DFT results

Compound	System	Functional	Remark	Initial-state Zn 1s binding-energy shift (relative to its element's mean in the defect-free film) [eV]	Initial-state Zn 1s binding-energy shift (relative to the same atom without the defect) [eV]
amorphous GaZnO_x (Ga/Zn = 2/1)	Zn atom (bonded to 4 O; 2.67 Å from the defect) at interstitial H (charge -1; as H on metal; nearest metals Ga at 1.6 Å, Ga at 1.9 Å, Ga at 2.6 Å, Zn at 2.7 Å and Zn at 3.2 Å)	r²SCAN	not checked against measurements; a learned potential made the glass; usually not the lowest form at this charge; without the cell's charged background, about 0.2 eV higher per unit of positive charge; with the core hole its sign may differ	0.40	0.07